Computed values

An In atom (neighbours O at 2.04, 2.05, 2.09, 2.10 and 2.45 Å; nearest metal Ga at 2.92 Å; 2.27 Å from the defect) at an O vacancy (charge +2; the missing O was bonded to 2 In and 1 Ga; nearest metals Ga at 1.7 Å, In at 2.1 Å, In at 2.3 Å, In at 3.2 Å and Ga at 3.3 Å) in amorphous indium gallium zinc oxide with an atomic ratio of In:Ga:Zn = 3:1:1 was studied in LAK on r2SCAN geometries (remark: such values missed their lab check, which had only other elements; a learned potential made the glass), where its ¹¹⁵In NQCC (C_Q) equals 190 MHz and its electric field gradient asymmetry parameter equals 0.44.

the ZrSi2(021) slab with one Pd atom substituted at the Zr site 4.3 Å below its Si-terminated surface (lattice parameters c < a < b) was studied in RPBE on rescaled rev-vdW-DF2 geometries (remark: the same calculation in rev-vdW-DF2 missed its lab check on pure metals), where its substitution energy of Pd for Zr relative to bulk Pd and bulk Zr equals 2.92 eV and its energy change on moving the impurity to this site from an equivalent site 4.6 Å below the surface equals 0.15 eV.

Within ωB97M-V/SMD//B3LYP-D4, the reaction of H3PO4 with Hf(OH)3–OHf(OH)3 (model compound for HfO2) that cleaves the Hf–O linkage in aqueous solution (microsolvated with 1 extra explicit H₂O, c(etchant) = 1 mol L⁻¹, new group adds to the metal first) (remark: this method missed its lab check; includes the metal's uptake of water; the metal may hold too few waters; forms with a further bridge, which can be much lower, were left out) is found to have a G(reactant complex) − G(separated reactants) at 25 °C of -48.1 kJ/mol, a relative Gibbs energy of intermediate 1 (bond intact, new group other than H2O on the metal center, 25 °C, separated reactants = 0) of -104.5 kJ/mol, a ΔG of TS2 vs. separated reactants (H transfer, 25 °C) of -84.2 kJ/mol, a free energy of intermediate 2, with the bond unbroken and a new non-aqua ligand on the metal centre, relative to the isolated reactants at 25 °C of -101.6 kJ/mol, a free energy of the Hf–O bond-forming transition state TS3 relative to the isolated reactants at 25 °C of -84.5 kJ/mol and a Gibbs free energy of the third intermediate (bond intact, new non-water ligand on the metal) relative to the separated reactants at 25 °C of -113.1 kJ/mol.

Within HSE06, sodium at an interstitial site neighboring gallium incorporated on the silicon sublattice (Na(i)–Ga(Si)) in low quartz (silicon dioxide) (charge +1, spin 1/2, about C1 symmetry, nucleus: O with 1 Si at 1.60 Å and 1 Ga at 1.78 Å, 2.73 Å from the atom with the most spin) (remark: HSE06, which gave the structure, may spread the hole too far) is found to have a ¹⁷O Fermi contact term of -6.49 MHz, a ¹⁷O anisotropic HFCC A_aniso (A∥ = A_iso + 2A_aniso) of -14.7 MHz, an e²qQ/h for ¹⁷O of -4.98 MHz, an asymmetry parameter η of 0.33, a spin density integrated over the atom's Voronoi cell of 0.083 electrons and a PAW-sphere s spin population of the atom of 0.002 electrons.